Calculated properties

Calculations on 2H-copper aluminum dioxide (#194) (-1% (11-20) biaxial strain) with PBEsol yield a strain energy of 3.472 meV/atom and an avg. in-plane stress (+ = tension) of -5.031 GPa.
With PBEsol, we obtain for Ba2LaNbO6 (C2/m) (+1% uniaxial strain along [100]) a strain energy of 0.744 meV/atom and a uniaxial stress (+ tensile, − compressive) of 1.498 GPa.
Calculations on AuAlS2 (#15) ((001) plane strained biaxially by +1.5%, remaining dimensions unchanged) with PBEsol yield a strain energy of 5.906 meV/atom and an avg. in-plane stress (+ = tension) of 3.272 GPa.
Calculations on ZnS (zinc monosulfide) (#186) ((0001) plane strained biaxially by +3%, remaining dimensions unchanged) with r²SCAN+D3(BJ) yield a strain energy of 19.87 meV/atom and an avg. in-plane stress (+ = tension) of 5.160 GPa.
Calculations on PtPdSe4 (#14) (+1.5% (001) biaxial strain) with rVV10 yield a strain energy of 4.175 meV/atom and an avg. in-plane stress (+ = tension) of 1.630 GPa.
With HISS, we obtain for Ag8Al (#139) (-3% (110) biaxial strain) (remark: doubtful) a strain energy of 9.955 meV/atom.
With PET-MAD-S 1.6 (machine-learned potential), we obtain for RhPdZnAl (#99) (uniaxial [110] strain of -1.5%) a strain energy of 1.981 meV/atom and a uniaxial stress (+ tensile, − compressive) of -2.947 GPa.
Calculations on NaLiZrSe3 (#12) (-0.8% (001) biaxial strain) with PBEsol yield a strain energy of 0.800 meV/atom and an avg. in-plane stress (+ = tension) of -0.745 GPa.
Calculations on InAl3As2Sb2 (#160) ((0001) plane strained biaxially by +3%, remaining dimensions unchanged) with r²SCAN+SOC yield a strain energy of 21.08 meV/atom and an avg. in-plane stress (+ = tension) of 3.826 GPa.
With PBEsol, we obtain for PtNiCuAl3 (#156) (uniaxial [1-100] strain of -2.4%) (remark: doubtful) a strain energy of 3.349 meV/atom.
With r²SCAN+rVV10, we obtain for B6P2AsSb3 (#156) ((10-10) plane strained biaxially by -2.4%, remaining dimensions unchanged) a strain energy of 19.83 meV/atom and an avg. in-plane stress (+ = tension) of -9.215 GPa.
With PET-OMAD-S (machine-learned potential), we obtain for Cs2AgRhCl6 (#164) (-2% (10-10) biaxial strain) a strain energy of 1.631 meV/atom and an avg. in-plane stress (+ = tension) of -0.501 GPa.